DFT results

Si-terminated ZrSi2(021) with one Si atom in the surface plane replaced by Br, axes c < a < b, Br relaxes off the site by BEEF-vdW on rescaled rev-vdW-DF2 geometries (remark: the same calculation in rev-vdW-DF2 missed its lab check on pure metals) -> substitution energy of Br for Si (Br referenced to gas-phase HBr minus ½ H2, Si to solid Si) -1.88 eV, impurity segregation energy, E(this site) − E(same site type 5.6 Å deep) -4.52 eV
the gas-phase reaction YCp3 + H2O → YCp2(OH) + CpH by transition-state theory on CCSD(T)//PBE0-D3(BJ) (remark: not checked against measurements; the saddle lies below the separated products; the barrier from the reactants' complex may be much higher) -> log10(k_obs/s⁻¹) under pseudo-first-order conditions, 100 Pa co-reactant, 200 °C 0.9, log10(k_obs/s⁻¹) under pseudo-first-order conditions, 100 Pa co-reactant, 300 °C 1.3, log10(k_obs/s⁻¹) under pseudo-first-order conditions, 100 Pa co-reactant, 400 °C 1.6
bare Al(111), surface Al atom (bonded to 9 Al, and to Mo of the adsorbate; level with the adsorbate-free surface's top heavy atom) beside the adsorbed product of the step MoOCl4 → MoOCl3* + Cl*, coverage 0.91 per nm² by r2SCAN on r2SCAN+rVV10 geometries (remark: the product may have lower forms) -> Al Bader charge (ground state) 0.48 e, final-state Bader charge of Al, including the core-hole charge -1.25 e
single gas-phase pair of neutral S and Ar atoms, most stable electronic state found by scalar-relativistic r2SCAN -> highest occupied molecular orbital energy at a separation of 1 Å -3.92 eV, highest occupied molecular orbital energy at a separation of 1.1 Å -4.19 eV, highest occupied molecular orbital energy at a separation of 1.2 Å -4.48 eV, highest occupied molecular orbital energy at a separation of 1.3 Å -4.76 eV, highest occupied molecular orbital energy at a separation of 1.4 Å -5.02 eV, highest occupied molecular orbital energy at a separation of 1.5 Å -5.22 eV
(10-11)[1-210] symmetric tilt GB in hcp Os by PBEsol+SOC + Landauer transport (remark: the same calculation in r2SCAN missed its lab check) -> specific resistance (resistance × area) 0.389 fΩ m², ⟨R⟩, average electron reflection probability 33.3 %, Landauer–Büttiker conductance per unit area 0.8553 ×10¹⁵ S/m²
monoclinic hafnium oxide (P2_1/c), cerium substituting for hafnium (Ce_Hf) by DFT-r2SCAN (remark: this charge state isn't settled) -> Q_Bader(Ce), q = +2 2.41 e
free-standing (110) film of 10 cation layers cut from zinc blende (F-43m) ZnO, clean slab, indexed to a 4.5 × 4.5 × 4.5 Å bulk cell by r2SCAN+rVV10 (remark: not checked against measurements; the k-mesh can miss a band edge) -> average ionization potential of the two surfaces 6.12 eV, EA (average of both surfaces) 4.82 eV, calculated E_gap (counting any surface states) 1.3 eV
Chevrel-phase TlMo6Se8, r2SCAN-optimized geometry by r2SCAN + Boltzmann transport with a constant mean free path (remark: not checked against measurements) -> transverse orbital magnetoresistance Δρ/ρ at Bλ = 100 T nm (averaged over three axes) 1.7 %, transverse orbital magnetoresistance Δρ/ρ at Bλ = 1000 T nm (averaged over three axes) 46 %, three-axis-averaged longitudinal orbital magnetoresistance at Bλ = 100 T·nm 0.76 %, three-axis-averaged longitudinal orbital magnetoresistance at Bλ = 1000 T·nm 18 %